DFT results

Ni$_\text{i}$ in luzonite-type Ga$_3$AlAs$_4$ (ordered alloy) was studied in DD-RSH-CAM (remark: this charge state isn't settled), where its Ni–As nearest-neighbour bond length for charge +2 equals 2.49 angstrom and its Ni–As nearest-neighbour bond length for charge +1 equals 2.38 angstrom.